{"compound": "tetragonal Bi₂PdO₄", "space_group": "P4mm", "method": "hybrid DFT (HSE06)", "theoretical minimum direct band gap [eV]": 1.73}
{"compound": "monoclinic Ta₃Si₅P", "space_group": "C2", "method": "DFT (r2SCAN)", "shear modulus [GPa]": 150.2, "Young's modulus [GPa]": 358}
{"compound": "monoclinic KAlS₂", "space_group": "C2/c", "system": "spin-restricted", "method": "DFT (PBE)", "cell volume per atom [Å3/atom]": 28.2}
{"compound": "SrGeN2", "space_group": "P21/c", "method": "DFT (r2SCAN)", "enthalpy of formation [eV atom⁻¹]": -0.70}